* polar orthorhombic HfO2 with Ti substituting for 6.25% of the cations, epitaxially strained to the (111) plane of the polar phase at -3% biaxial strain, in its own lowest-energy orientation, single Hf30Ti2O64 SQS: r2SCAN+rVV10 (remark: not checked against measurements) energy difference from the polar Pca2_1 film, E − E_film(Pca2_1) -1.0 meV per formula unit
* polar orthorhombic (Pca21) ZrO2 with Gd on 6.25% of the cation sites and compensating vacancies on 1.56% of the O sites, clamped to the polar phase's (111) plane at +2% biaxial strain, in its own lowest orientation, one quasi-random Zr30Gd2O63 cell: HSE06 on r2SCAN+rVV10 geometries (remark: not checked against measurements) energy difference from the polar Pca2_1 film, E − E_film(Pca2_1) 0.0 meV per formula unit
* ZrO2 in the antipolar Pbca structure with a cation-site Ge doping level of 6.25%, epitaxially strained to the (001) plane of the polar phase at -1% biaxial strain, in its own lowest-energy orientation, single Zr30Ge2O64 SQS: r2SCAN meta-GGA (remark: not checked against measurements) energy difference from the polar Pca2_1 film, E − E_film(Pca2_1) 16.0 meV per formula unit
* monoclinic (P21/c) Hf0.5Zr0.5O2 with Mg on 3.12% of the cation sites and compensating vacancies on 1.56% of the O sites, clamped to the polar phase's (111) plane at -1% biaxial strain, in its own lowest orientation, one quasi-random Zr16Hf15MgO63 cell: DFT (PBEsol) (remark: not checked against measurements; the monoclinic phase is strongly distorted) energy difference from the polar Pca2_1 film, E − E_film(Pca2_1) 22.0 meV per formula unit
* magnesium-doped HfO2, antipolar orthorhombic phase (Pbca), 3.12% of cation sites doped, 1.56% of oxygen sites vacant as compensation, epitaxially strained to the (111) plane of the polar phase at -3% biaxial strain, in its own lowest-energy orientation, single Hf31MgO63 SQS: DFT-LDA (remark: not checked against measurements) energy difference from the polar Pca2_1 film, E − E_film(Pca2_1) -25.1 meV per formula unit
* polar o-HfO2 with 6.25% of the cations replaced by Al and 1.56% of the O sites left vacant as compensation, epitaxially strained to the (111) plane of the polar phase at -2% biaxial strain, in its own lowest-energy orientation, single Hf30Al2O63 SQS: DFT (PBEsol) (remark: not checked against measurements; the polar phase is strongly distorted; the best-oriented polar phase is strongly distorted) energy difference from the polar Pca2_1 film, E − E_film(Pca2_1) 0.0 meV per formula unit
* tetragonal (P42/nmc) Hf0.5Zr0.5O2 with Ca on 3.12% of the cation sites and compensating vacancies on 1.56% of the O sites, clamped to the polar phase's (001) plane at -3% biaxial strain, in its own lowest orientation, one quasi-random Zr16Hf15CaO63 cell: r2SCAN meta-GGA (remark: the same calculation in r2SCAN+rVV10 missed its lab check) energy difference from the polar Pca2_1 film, E − E_film(Pca2_1) 8.5 meV per formula unit
* orthorhombic Pca2₁ HfO2, epitaxially strained to the (111) plane of the polar phase at +3% biaxial strain, in its own lowest-energy orientation: HSE06 on r2SCAN+rVV10 geometries (remark: not checked against measurements) energy difference from the polar Pca2_1 film, E − E_film(Pca2_1) 0.0 meV per formula unit